We ran r2SCAN+SOC on Bi$_{2}$MnInO$_{6}$ [No. 1] and found that its orbital magnetic moment of manganese with spins along [0.70 0.58 1] is -0.026 μ_B and its orbital magnetic moment of manganese with spins along [−0.82 1 0.17] is -0.004 μ_B.
When Mg$_{2}$MnPd$_{6}$ [No. 136] is calculated with r2SCAN+SOC, the manganese orbital moment m$_{orb}$ for S ∥ c is 0.016 μ_B and the μ$_{orb}$ of Mn (spins ∥ a) is 0.016 μ_B.
We ran r2SCAN+SOC on YTiCo$_{11}$ [No. 44] and found that its yttrium orbital moment m$_{orb}$ for S ∥ c is -0.021 μ_B, its titanium orbital moment m$_{orb}$ for S ∥ c is -0.024 μ_B, its μ$_{orb}$ of Y (spins ∥ a) is -0.018 μ_B and its μ$_{orb}$ of Ti (spins ∥ a) is -0.025 μ_B.
We ran r2SCAN+SOC on LaFeGeN [No. 129] and found that its iron orbital moment m$_{orb}$ for S ∥ c is 0.063 μ_B and its μ$_{orb}$ of Fe (spins ∥ a) is 0.051 μ_B.
When MnAl$_{2}$ [No. 141] is calculated with r2SCAN+SOC, the manganese orbital moment m$_{orb}$ for S ∥ c is 0.025 μ_B and the μ$_{orb}$ of Mn (spins ∥ a) is 0.023 μ_B.
When Zr2CrIr2CuAl2 [P-4m2] is calculated with r2SCAN+SOC, the zirconium orbital moment m$_{orb}$ for S ∥ c is -0.018 μ_B, the chromium orbital moment m$_{orb}$ for S ∥ c is 0.024 μ_B, the aluminum orbital moment m$_{orb}$ for S ∥ c is -0.002 μ_B, the μ$_{orb}$ of Zr (spins ∥ a) is -0.022 μ_B and the μ$_{orb}$ of Cr (spins ∥ a) is 0.007 μ_B.
When FeCoRhPt [No. 119] is calculated with r2SCAN+SOC, the iron orbital moment m$_{orb}$ for S ∥ c is 0.058 μ_B, the rhodium orbital moment m$_{orb}$ for S ∥ c is 0.033 μ_B, the platinum orbital moment m$_{orb}$ for S ∥ c is 0.088 μ_B and the μ$_{orb}$ of Fe (spins ∥ a) is 0.068 μ_B.
When Y$_{3}$Co$_{4}$Ga$_{4}$ [No. 217] is calculated with r2SCAN+SOC, the m$_{orb}$(Y) for M ∥ [101] is 0.006 μ_B and the m$_{orb}$(Y) for M ∥ [1 0 −1] is -0.004 μ_B.
When FeRh$_{3}$Zn$_{2}$ [No. 123] is calculated with r2SCAN+SOC, the iron orbital moment m$_{orb}$ for S ∥ c is 0.059 μ_B and the μ$_{orb}$ of Fe (spins ∥ a) is 0.057 μ_B.
We ran r2SCAN+SOC on CrMn$_{2}$As$_{4}$ [No. 12] and found that its orbital magnetic moment of chromium with spins along [0.51 0 1] is -0.014 μ_B, its orbital magnetic moment of manganese with spins along [0.51 0 1] is 0.018 μ_B, its orbital moment μ$_{L}$ of Cr for b-axis magnetisation is -0.015 μ_B and its orbital moment μ$_{L}$ of Mn for b-axis magnetisation is 0.019 μ_B.
When Cs$_{2}$NiMnS$_{4}$ [No. 70] is calculated with r2SCAN+SOC, the orbital moment μ$_{L}$ of Mn for b-axis magnetisation is 0.003 μ_B and the manganese orbital moment m$_{orb}$ for S ∥ c is 0.003 μ_B.
When Ti$_{5}$MnRu$_{4}$ [No. 123] is calculated with r2SCAN+SOC, the manganese orbital moment m$_{orb}$ for S ∥ c is 0.015 μ_B and the μ$_{orb}$ of Mn (spins ∥ a) is 0.017 μ_B.